First-principles data

1. MnTbSb₂ in P4/nmm, No. 129, +1.2% biaxial strain in the (001) plane: HSE06 calculated band gap 0.00 eV
2. Zr₃TiSSe₇ in P3m1, No. 156, +2.4% biaxial strain in the (0001) plane: r2SCAN+D3(BJ) calculated band gap 0.29 eV
3. BiIn₅Pd₂Ni₂ in P3m1, No. 156: r2SCAN calculated band gap 0.00 eV
4. In3P2Sb in I4/mmm: r2SCAN+SOC calculated band gap 0.00 eV
5. CdGeO3 perovskite in Pnma: PBEsol calculated band gap 1.11 eV
6. Sr4In2Ag6Sn3Ge5 in Fmm2: PBEsol calculated band gap 0.00 eV
7. C₁₂H₁₂N₂Se₂ in P1̄, No. 2, at 3 GPa: HSE06+D3 calculated band gap 2.87 eV
8. C₁₄H₁₂N₂O₄ in P1̄, No. 2, -1.6% biaxial strain in the (001) plane: DD-RSH-CAM calculated band gap 5.84 eV